Formula; Case; Functional; Remark; log10(R_W(110)/R_HfO2) for uptake at 150 °C; log10(R_W(110)/R_HfO2) for uptake at 250 °C; log10(R_W(110)/R_HfO2) for uptake at 350 °C
clean W(110) vs. amorphous HfO2 with 6.7 OH/nm²; "initial uptake of tetrakis(dimethylamido)hafnium after the inhibitor 1,3-dimethylimidazol-2-ylidene (100 Pa; a full layer wherever it stays), precursor at 10 Pa"; transition-state theory on rev-vdW-DF2//r2SCAN+rVV10 (no better than guessing on published processes); "this method missed its lab check on sticking probabilities; first steps on ideal surfaces, not a film's selectivity; one patch of a glass that a learned potential made; this approach missed its lab check on selectivity; uptake on W(110) is rough"; -22.6; -20.3; -18.6